Simulation summary

When monoclinic Ag4TeO5(110) surface in C2/c, no. 15 is calculated with DFT (r2SCAN), the surface energy is 0.68 J/m2.